compound, space group, case, method, remark, result
OsClBr3, Cc, "Nb substituting for Os, 1 in 6", rVV10, -, calculated energy gap between occupied and unoccupied states 0.000 eV
monoclinic BaSrInGaO5, Cm, -, r2SCAN, doubtful: it includes the strain energy of another functional's geometry, enthalpy of formation -2.50 eV atom⁻¹